Computed values

Formula, Symmetry, Functional, net magnetic moment μ [μB per atom]
Sr2HfRuO6, I4/m, revTPSS, 0.20